r2SCAN meta-GGA predicts that Pd6InBi11 (space group C2) has an E_f of -0.2 eV per atom. r2SCAN meta-GGA gives Hg3Zn5Sn8P16 (space group C2) an ε∞ (r2SCAN) of 11.72.